baddeleyite-type HfO₂, Si_Hf–Al_Hf complex, charge 0, spin 1/2, about C1 symmetry, nucleus: Hf with 7 O at 2.03 to 2.32 Å, 2.14 Å from the atom with the most spin / PBEsol on HSE06 geometries (remark: a lower, rearranged state exists) / net spin on the atom (in its Voronoi cell): -0.003 electrons
wurtzite AlN (space group P63mc), Sb on N's site, charge +2, spin 1, about Cs symmetry, nucleus: Al with 4 N at 1.84 to 1.95 Å and 1 Al at 2.58 Å, 4.68 Å from the atom with the most spin, mean of 2 alike / r²SCAN on HSE06 geometries / net spin on the atom (in its Voronoi cell): 0.011 electrons